Computed values

At the DFT-r2SCAN level, RhTi6N4 (Cmcm) shows an abs. cross section per particle volume (small sphere in water, 400–700 nm) of 19 μm²/μm³ and an abs. cross section per particle volume (small sphere in water, 700–1350 nm) of 4.5 μm²/μm³.
According to DFT-r2SCAN, Rh2Zn3Sn2 (P6_3/mmc) (remark: metallic, and in good metals electrons carry most of the heat) has a Pugh's ductility index (B/G) of 3.09, a speed of longitudinal sound waves of 4.54 km s⁻¹, a transverse acoustic velocity of 2.16 km s⁻¹, a mean acoustic wave velocity of 2.43 km s⁻¹, a Debye characteristic temperature of 279 K and a minimum lattice thermal conductivity κ_min of 0.73 W/(m·K).
According to r²SCAN+rVV10, AuTaTe5 (Cmcm) has a mean atoms-in-molecules (AIM) charge on Au of -0.32 e, a mean atoms-in-molecules (AIM) charge on Ta of 1.42 e and a mean atoms-in-molecules (AIM) charge on Te of -0.22 e.
According to r²SCAN+U, Y2Cr2O7 (I41/a) has an electron effective mass of 3.40 m0.
According to DFT-r2SCAN, Ta3Au4 (I4/mmm) (remark: elastically unstable) has a crystal density of 18.1 g/cc.
At the r²SCAN+U+rVV10 level, Cs3MoCl6 (P-31c) shows a spin splitting between the valence band edges of 0.88 eV and an E_CBM(opposite spin) − E_CBM of 0.45 eV.
At the DFT-r2SCAN level, Cu5Ga (P-62m) shows a CIE 1976 lightness of 90, a redness (a*) of 2, a b* coordinate in CIELAB colour space of 13 and a chroma (C*_ab) of 13.
At the DFT-r2SCAN level, ordered Au3In0.5Al1.5 (P2_1/m) shows an average Bader volume of Au of 24.4 Å3, an average Bader volume of In of 18.1 Å3 and an average Bader volume of Al of 6.8 Å3.
At the DFT-r2SCAN level, Mg2Pt3Ge (R-3m) shows a C11 of 272 GPa, a C12 of 97.4 GPa, a C13 of 96.7 GPa, a C33 of 297 GPa, a C44 of 41.9 GPa and a C14 of 12.1 GPa.
According to DFT-r2SCAN, ZrTaAlC (P-3m1) has an abs. cross section per particle volume (small sphere in water, 400–700 nm) of 13 μm²/μm³ and an abs. cross section per particle volume (small sphere in water, 700–1350 nm) of 5.9 μm²/μm³.
At the DFT-r2SCAN level, Sm3Co2Ge3 (Cmcm) (remark: 4f moments left out) shows a log-log slope of magnetic moment versus volume of 1.22 and an inverse volume compressibility of 88.5 GPa.
At the r²SCAN+rVV10 level, KSr2YBr8 (P2/m) shows a closest Y–Br contact distance of 2.78 Å, a closest Sr–Br contact distance of 2.97 Å and a closest K–Br contact distance of 3.10 Å.
According to r²SCAN+rVV10, Na2InNpSe4 (P2/m) has a magnetisation μ_0M of 0.23 T and a Fermi-level spin polarization of 58 %.
At the DFT-r2SCAN level, LaAgZn3 (Cmcm) shows a wavelength of the dip in reflectivity of 400 nm and a dip reflectivity R_dip of 38 %.
At the r²SCAN+rVV10 level, KTlGeTe3 (P-1) shows a principal EFG component V_zz at the K site of -1.38 ×10²¹ V/m², an EFG asymmetry parameter η at the K site of 0.89, an absolute value of the nuclear quadrupole coupling constant of potassium of 2.02 MHz, a highest zero-field quadrupole resonance frequency of the K nuclei of 1.14 MHz, a principal EFG component V_zz at the Tl site of -7.69 ×10²¹ V/m² and an EFG asymmetry parameter η at the Tl site of 0.37.
At the DFT-r2SCAN level, CuGe12Si16P3 (P1) shows a C24 of 6.7 GPa, a C25 of -5.5 GPa, a C26 of 0.7 GPa, a C34 of -5.0 GPa, a C35 of 8.2 GPa and a C36 of 11.5 GPa.